First-principles data

## amorphous In-Ga-Zn-O (In:Ga:Zn = 3:2:1), O atom (bonded to 3 In and 1 Ga; 3.06 Å from the defect) at an O vacancy (charge 0; the missing O was bonded to 2 In and 1 Ga; nearest metals In at 1.7 Å, In at 1.9 Å, Ga at 2.6 Å, Ga at 3.1 Å and Ga at 3.4 Å)
r2SCAN results
remark: not checked against measurements; a learned potential made the glass; with the core hole its sign may differ
O 1s binding energy shift in the initial-state approximation, relative to the O mean in the pristine film: -0.05 eV
O 1s BE shift (initial state only, same atom, defective minus pristine): -0.08 eV

## amorphous In-Zn mixed oxide with a molar In-to-Zn ratio of 2:1, O atom (bonded to 3 In and 1 Zn; 3.21 Å from the defect) at an O vacancy holding one H (charge -1; as H on metal; the missing O was bonded to 2 In and 2 Zn; nearest metals Zn at 2.1 Å, Zn at 2.2 Å, In at 2.5 Å, In at 2.5 Å and In at 3.2 Å)
r2SCAN results
remark: not checked against measurements; a learned potential made the glass; the structure isn't a minimum in HSE06; it may ionize in a larger cell; metals trap two of the electrons, and in HSE06 such forms are almost never as stable as charge +1; includes a lasting rearrangement of the glass; without the cell's charged background, about 0.2 eV higher per unit of positive charge; with the core hole its sign may differ
O 1s binding energy shift in the initial-state approximation, relative to the O mean in the pristine film: 0.15 eV
O 1s BE shift (initial state only, same atom, defective minus pristine): 0.48 eV

## amorphous Ga-Zn mixed oxide with a molar Ga-to-Zn ratio of 1:5, O atom (bonded to 2 Ga and 2 Zn; to 1 Ga and 3 Zn without the defect; 2.31 Å from the defect) at an O vacancy (charge 0; the missing O was bonded to 2 Ga and 1 Zn; nearest metals Ga at 1.3 Å, Ga at 1.5 Å, Zn at 2.6 Å, Zn at 3.1 Å and Zn at 3.1 Å)
r2SCAN results
remark: not checked against measurements; a learned potential made the glass; with the core hole its sign may differ
O 1s binding energy shift in the initial-state approximation, relative to the O mean in the pristine film: 0.18 eV
O 1s BE shift (initial state only, same atom, defective minus pristine): 0.27 eV

## non-crystalline InGaZnO4 formed by cooling at 3 kelvin per picosecond, O atom (bonded to 2 In, 1 Ga and 1 Zn; 2.67 Å from the defect) at an O vacancy with one H 2.3 Å away (charge -1; as H on metal; the missing O was bonded to 2 In and 1 Ga; the metals nearest to the vacant site are Ga at 1.4 Å, In at 1.8 Å, In at 2.2 Å, Ga at 3.3 Å and Zn at 3.5 Å)
r2SCAN results
remark: not checked against measurements; a learned potential made the glass; metals trap two of the electrons, and in HSE06 such forms are almost never as stable as charge +1; without the cell's charged background, about 0.2 eV higher per unit of positive charge; with the core hole its sign may differ
O 1s binding energy shift in the initial-state approximation, relative to the O mean in the pristine film: -0.03 eV
O 1s BE shift (initial state only, same atom, defective minus pristine): -0.10 eV

## amorphous In-Ga oxide (In:Ga = 1:5), O atom (bonded to 3 Ga; 1.68 Å from the defect) at interstitial H (charge +1; as a hydroxyl; nearest metals Ga at 2.5 Å, Ga at 2.6 Å, In at 2.8 Å, Ga at 2.8 Å and Ga at 2.8 Å)
r2SCAN results
remark: not checked against measurements; a learned potential made the glass; includes a lasting rearrangement of the glass; without the cell's charged background, about 0.2 eV higher per unit of positive charge; with the core hole its sign may differ
O 1s binding energy shift in the initial-state approximation, relative to the O mean in the pristine film: 0.73 eV
O 1s BE shift (initial state only, same atom, defective minus pristine): 0.39 eV

## amorphous form of Ga2O3, O atom (bonded to 3 Ga; 3.42 Å from the defect) at an O vacancy with one H 2.5 Å away (charge -1; as H on metal; the missing O was bonded to 3 Ga; the metals nearest to the vacant site are Ga at 1.1 Å, Ga at 1.6 Å, Ga at 2.5 Å, Ga at 3.1 Å and Ga at 3.4 Å)
r2SCAN results
remark: not checked against measurements; a learned potential made the glass; metals trap two of the electrons; without the cell's charged background, about 0.2 eV higher per unit of positive charge; with the core hole its sign may differ
O 1s binding energy shift in the initial-state approximation, relative to the O mean in the pristine film: 0.37 eV
O 1s BE shift (initial state only, same atom, defective minus pristine): 0.08 eV

## amorphous In-Ga-Zn-O (In:Ga:Zn = 1:4:1), O atom (bonded to 2 Ga and 1 Zn; 3.93 Å from the defect) at interstitial H (charge +1; as a hydroxyl; nearest metals Ga at 2.2 Å, Zn at 2.4 Å, Ga at 2.7 Å, In at 2.8 Å and In at 2.9 Å)
r2SCAN results
remark: not checked against measurements; a learned potential made the glass; without the cell's charged background, about 0.2 eV higher per unit of positive charge; with the core hole its sign may differ
O 1s binding energy shift in the initial-state approximation, relative to the O mean in the pristine film: -0.06 eV
O 1s BE shift (initial state only, same atom, defective minus pristine): 0.19 eV

## amorphous Ga-Zn mixed oxide with a molar Ga-to-Zn ratio of 2:1, O atom (bonded to 2 Ga and 1 Zn; 3.99 Å from the defect) at interstitial H (charge -1; as H on metal; nearest metals Ga at 1.6 Å, Zn at 1.9 Å, Ga at 3.0 Å, Ga at 3.3 Å and Ga at 3.6 Å)
r2SCAN results
remark: not checked against measurements; a learned potential made the glass; usually not the lowest form at this charge; includes a lasting rearrangement of the glass; without the cell's charged background, about 0.2 eV higher per unit of positive charge; with the core hole its sign may differ
O 1s binding energy shift in the initial-state approximation, relative to the O mean in the pristine film: 0.01 eV
O 1s BE shift (initial state only, same atom, defective minus pristine): 0.00 eV

## amorphous Ga-Zn mixed oxide with a molar Ga-to-Zn ratio of 5:1, O atom (bonded to 3 Ga; 3.26 Å from the defect) at an O vacancy (charge 0; the missing O was bonded to 2 Ga and 1 Zn; nearest metals Ga at 1.2 Å, Ga at 1.6 Å, Zn at 2.5 Å, Ga at 3.1 Å and Ga at 3.3 Å)
r2SCAN results
remark: not checked against measurements; a learned potential made the glass; with the core hole its sign may differ
O 1s binding energy shift in the initial-state approximation, relative to the O mean in the pristine film: 0.38 eV
O 1s BE shift (initial state only, same atom, defective minus pristine): -0.23 eV

## amorphous In-Ga mixed oxide with a molar In-to-Ga ratio of 2:1, O atom (bonded to 2 In and 1 Ga; 2.58 Å from the defect) at interstitial H (charge +1; as a hydroxyl; nearest metals In at 2.6 Å, Ga at 2.6 Å, In at 2.7 Å, In at 2.8 Å and In at 3.5 Å)
r2SCAN results
remark: not checked against measurements; a learned potential made the glass; without the cell's charged background, about 0.2 eV higher per unit of positive charge; with the core hole its sign may differ
O 1s binding energy shift in the initial-state approximation, relative to the O mean in the pristine film: -0.02 eV
O 1s BE shift (initial state only, same atom, defective minus pristine): 0.09 eV

## amorphous In-Zn mixed oxide with a molar In-to-Zn ratio of 5:1, O atom (bonded to 4 In; 3.97 Å from the defect) at an O vacancy (charge +2; the missing O was bonded to 4 In; nearest metals In at 2.2 Å, In at 2.2 Å, In at 2.4 Å, In at 2.4 Å and In at 3.0 Å)
r2SCAN results
remark: not checked against measurements; a learned potential made the glass; without the cell's charged background, about 0.2 eV higher per unit of positive charge; with the core hole its sign may differ
O 1s binding energy shift in the initial-state approximation, relative to the O mean in the pristine film: 0.21 eV
O 1s BE shift (initial state only, same atom, defective minus pristine): 0.15 eV

## amorphous In-Ga mixed oxide with a molar In-to-Ga ratio of 1:2, O atom (bonded to 2 In and 1 Ga; 3.29 Å from the defect) at an O vacancy (charge 0; the missing O was bonded to 2 In and 1 Ga; nearest metals Ga at 1.6 Å, In at 1.7 Å, In at 2.7 Å, In at 2.9 Å and Ga at 3.4 Å)
r2SCAN results
remark: not checked against measurements; a learned potential made the glass; with the core hole its sign may differ
O 1s binding energy shift in the initial-state approximation, relative to the O mean in the pristine film: 0.05 eV
O 1s BE shift (initial state only, same atom, defective minus pristine): 0.38 eV